At the r²SCAN+rVV10 level, VS (P63/mmc) shows an elongation of the equilibrium shape of 1, a flatness of the equilibrium shape of 1.03, a share of the equilibrium shape on its main form of face of 62 %, a mean surface energy of the equilibrium shape of 1.49 J/m², a formation energy of a 5 nm particle of -1.155 eV per atom and a sphericity of the equilibrium shape of 0.94.